Calculated properties

compound  symmetry  functional  mean density of states in a window of roughly ±0.2 eV centred on EF [states/eV per atom]  VRH shear modulus G [GPa]  Hill-averaged Young's modulus [GPa]  elastic constant C11 [GPa]  elastic constant C12 [GPa]  elastic constant C13 [GPa]
LaAg2Al2  I4/mmm  PBEsol  0.640  30.92  82.67  129.6  45.59  74.40